{"compound": "one P atom on free-standing monolayer 1H-WS2 lacking two S atoms, one from each face and as near each other as possible", "method": "RPBE-D3(0) on r²SCAN+rVV10 geometries", "remark": "barely checked against measurements", "energy released on binding the free atom at its most stable site [eV]": 4.20, "change in adsorption energy from the pristine sheet to the deepest site, negative if more strongly bound [eV]": -3.48}
{"compound": "InAlP2 (P-4m2) at a substitutional Mg doping level of 1.4×10²¹/cm³ (12.5% of Al positions)", "system": "ordered alloy, periodically repeated neutral dopants, lattice constants fixed at the undoped r2SCAN values, no SOC", "method": "r2SCAN", "remark": "not checked against measurements", "conduction valley energy at k = 0.21·Z (from Γ) relative to the CBM in the undoped host [eV]": 0.133, "doping-induced change in the separation from the CB minimum of the conduction valley at 0.21 along Γ→Z [eV]": 0.013, "E_C,R − E_CBM (undoped host) [eV]": 0.264, "change on doping of the conduction-band valley energy at R relative to E_C [eV]": -0.027}